Computed values

When an interstitial B atom in N<sub>3</sub>Nb<sub>4</sub> (I4/mmm, No. 139) (lowest-energy site, B coordinated by 6 Nb) is calculated with r2SCAN meta-GGA, the shortest B-Nb interatomic distance is 2.18 Å and the distance from B to the nearest ideal Nb lattice site is 2.07 Å.